First-principles data

A (11-20) film of CaLa2P (about 8 Å thick (on the ordered crystal's own axes), with Sr for the outermost Ca) was studied in HSE12s+SOC, where its computed band-gap energy equals 0.0 eV.
Within optB88-vdW, neutral Pt_La (next to 2 Pt and 2 Ru) in La8Ru3Pt2 in P-1 (26-atom cell, chemical potentials of the pure elements) (remark: doubtful: it includes the strain energy of another functional's geometry) is found to have a formation energy E_f of 1.3 eV.